Calculated properties

Crystal	Symmetry	System	Method	Remark	Result
gas-phase reaction BH3 + H2O → BH2(OH) + H2	-	-	r²SCAN-D4//PBE0-D3(BJ)	-	molar enthalpy of reaction, Δ_rH_m, at 298 K -140.7 kJ mol⁻¹
the gas-phase dissociative electron attachment e⁻ + RuClBr3 → RuBr3⁻ + Cl	-	-	PBE0-D3(BJ)//ωB97X-D3(BJ)	not checked against measurements	0 K thermochemical limit for the reaction -1.13 eV
C2H2 adsorbed on Al/Ir-terminated IrAl(110)	-	-	detailed balance with unit sticking on r²SCAN+rVV10//rev-vdW-DF2	the same calculation in rev-vdW-DF2 missed its lab check on binding energies	base-10 logarithm of the desorption rate constant in s⁻¹ at 200 °C -15.1; base-10 logarithm of the desorption rate constant in s⁻¹ at 300 °C -9.5; base-10 logarithm of the desorption rate constant in s⁻¹ at 400 °C -5.6
B-precovered Ru(0001) (23.6 B per nm²) with adsorbed BCl	-	cell cross-section 1.02 nm^2	RPBE//rev-vdW-DF2	the same calculation in rev-vdW-DF2 missed its lab check on clean surfaces; the surface itself rearranges; the layer has a lower arrangement that the search missed; the search may have missed a lower arrangement of the layer	formation energy referenced to gas-phase BH3, HCl and H2 -2.23 eV; weakening of adsorption relative to the clean surface (positive if weaker) -0.17 eV
a-HfO2 slab with 6.7 surface OH per nm²	-	inhibitor layer of butyl(dimethylamino)dimethylsilane (bound by SiMe2(nBu)(NMe2) + H* → SiC6H15* + C2H7N), supercell area 1.19 nm², surface density 0.8 molecules per nm²	r²SCAN+rVV10	one patch of a glass that a learned potential made	van der Waals surface coverage 0.39; maximum pinhole diameter 6.4 Å; mean height of the topmost atoms of the molecules above the surface 4.3 Å
wurtzite GaN	P63mc	B on Ga's site next to O on N's site, charge +1	r2SCAN meta-GGA	such values missed their lab check, which had only other elements	Ga 2p ΔBE (initial state, defective minus perfect crystal, 3-atom average at 2.6 Å from the defect center) 0.46 eV; Ga 2p binding energy shift relative to defect-free bulk in the initial-state approximation (single atom 2.9 Å from the defect centre) 0.66 eV; Ga 2p ΔBE (initial state, defective minus perfect crystal, 4-atom average at 3.2 Å from the defect center) 0.54 eV; Ga 2p ΔBE (initial state, defective minus perfect crystal, 2-atom average at 3.7 Å from the defect center) 0.46 eV; Ga 2p ΔBE (initial state, defective minus perfect crystal, 2-atom average at 3.9 Å from the defect center) 0.53 eV
Al2O3 on the As-terminated GaAs(001) surface	-	mean line of the regular Ga atoms inside the GaAs in a stack	r²SCAN ΔSCF on HSE06 geometries	one small model of the interface	Ga 2p binding energy measured from the GaAs valence-band maximum minus that of gaseous GaCl3 measured from the vacuum level -9.45 eV
amorphous InZnO_x (In/Zn = 1/3)	-	O atom (bonded to 4 Zn; 2.87 Å from the defect) at interstitial H (charge +1; as a hydroxyl; nearest metals Zn at 2.3 Å, Zn at 2.4 Å, Zn at 2.5 Å, Zn at 2.6 Å and Zn at 2.7 Å)	r2SCAN meta-GGA	not checked against measurements; a learned potential made the glass; without the cell's charged background, about 0.2 eV higher per unit of positive charge; with the core hole its sign may differ	initial-state contribution to the O 1s binding energy shift from the average over O atoms in the defect-free film 0.09 eV; O 1s BE shift (initial state only, same atom, defective minus pristine) 0.09 eV